First-principles data

PBEsol gives Pd2Ga9Pb in P1 (dopants close together) a pair association energy (negative favors association) of -1.017 eV.
r2SCAN gives Zn15P2S13 in P1 (far pair) (remark: doubtful) a pair association energy (negative favors association) of -0.104 eV.
GFN1-xTB (tight binding) predicts that AlSi5Ge6 in Cm (distant pair) has a pair association energy (negative favors association) of 0.368 eV.
PBEsol gives Ge15P in R-3m (dopants close together) (remark: doubtful) a pair association energy (negative favors association) of -0.050 eV.
r²SCAN+D3(BJ) predicts that Al7SnSe6S2 in Cm (distant pair) (remark: doubtful: the reference from which the result counts may be unsound) has a pair association energy (negative favors association) of -0.132 eV.
WC gives Si7Sb in R-3m (distant pair) (remark: doubtful: it includes the strain energy of another functional's geometry) a pair association energy (negative favors association) of 0.100 eV.
PET-OMat-S (machine-learned potential) gives Si4O7N in P1 (close pair) a pair association energy (negative favors association) of -0.406 eV.
optB88-vdW predicts that Ta2Pt2S5ClSe2 in Cm (dopants close together) (remark: doubtful: the reference from which the result counts may be unsound) has a pair association energy (negative favors association) of -1.059 eV.